Computed values

According to r2SCAN, BiNi4Sr2Sb3 (#115) has a formation energy of -0.51 eV/atom. According to r2SCAN, Pt2HfSc (#63) has a mean Bader basin volume (Sc) of 9.7 Å³, a mean Bader basin volume (Hf) of 13.5 Å³ and a mean Bader basin volume (Pt) of 24.7 Å³. According to r2SCAN, PdCu2Al4 (I4/mmm) has a unscreened plasma energy of free electrons of 6.75 eV, a least unscreened plasma energy over polarisations of 6.63 eV, a lowest plasmon of 16.28 eV, a sunlight absorbed by an opaque piece of 34 %, a daylight through a 10 nm film of 15 % and a width of hyperbolic range of 0.00 eV. At the r2SCAN level, Ga2Cu5Fe (#123) shows a field gradient Vzz (Fe) of -0.20 ×10²¹ V/m² and a field gradient's asymmetry (Fe) of 0.00. According to r2SCAN, Ni6FeAs (#123) has a net magnetic moment of 0.84 μB/atom. According to r²SCAN+rVV10, C18H12Br2S4 (#14) has a mean Bader basin volume (C) of 10.5 Å³, a mean Bader basin volume (H) of 6.7 Å³, a mean Bader basin volume (S) of 24.9 Å³ and a mean Bader basin volume (Br) of 35.9 Å³. According to r²SCAN+U+rVV10, C2H14F2Fe2N2O10S2 (#2) has a field gradient Vzz (S) of 1.40 ×10²¹ V/m², a field gradient's asymmetry (S) of 0.49, a quadrupole coupling size (S) of 2.35 MHz, a highest NQR line (S) of 1.22 MHz, a field gradient Vzz (F) of 6.82 ×10²¹ V/m² and a field gradient's asymmetry (F) of 0.41. According to r2SCAN, Ga9Cu2Ba3 (#71) has a reflectance (450 nm) of 62 %, a reflectance (550 nm) of 61 %, a reflectance (633 nm) of 61 % and a reflectance (650 nm) of 60 %. At the r2SCAN level, In2Ni3Te2 (#166) shows a mean Bader charge (Ni) of -0.15 e, a mean Bader charge (In) of 0.57 e and a mean Bader charge (Te) of -0.36 e. According to r2SCAN, Mn4ZrSc (#216) has an elastic constant (C11) of 162 GPa, an elastic constant (C12) of 30.1 GPa and an elastic constant (C44) of 84.0 GPa. At the r2SCAN level, BaAg9Zn3 (C2/m) shows a states at the Fermi level of 0.34 per eV per atom. At the r²SCAN+U level, UGaCsI6 (#163) shows a quadrupole coupling size (Ga) of 0.786 MHz, a highest NQR line (Ga) of 0.437 MHz, a field gradient Vzz (I) of -14.7 ×10²¹ V/m², a field gradient's asymmetry (I) of 0.73, a quadrupole coupling size (I) of 244 MHz and a highest NQR line (I) of 67.4 MHz.